First-principles data

HSE06 on r²SCAN+rVV10 geometries predicts that a WSe2 multilayer of 6 layers in the AbA BcB CaC BcB CaC AbA stacking order (sites lettered from the bottom, anions in capitals) (remark: not checked against measurements) has a ΔV (electrostatic potential averaged over atomic sites, layer 2 − layer 1, counted from the bottom) of -37.3 mV, a ΔV (electrostatic potential averaged over atomic sites, layer 3 − layer 2, counted from the bottom) of -44.9 mV, a ΔV (electrostatic potential averaged over atomic sites, layer 4 − layer 3, counted from the bottom) of 44.3 mV, a ΔV (electrostatic potential averaged over atomic sites, layer 5 − layer 4, counted from the bottom) of -45.6 mV and a ΔV (electrostatic potential averaged over atomic sites, layer 6 − layer 5, counted from the bottom) of -52.5 mV.